Crystal  Symmetry  Method  Remark  Result
CoLiRbSe₂  I-4m2, no. 119  PBEsol+SOC  not the ground state  mean density of states in a window of roughly ±0.2 eV centred on EF 0.591 states/eV per atom; largest atomic spin magnetic moment 2.033 μB; magnitude of the largest atomic orbital magnetic moment 0.186 μB
Bi₂ZnAuLa  P3m1, no. 156  LDA  doubtful: the average over energy may be far from the value at the Fermi level itself, and can even change the other way  mean density of states in a window of roughly ±0.2 eV centred on EF 0.068 states/eV per atom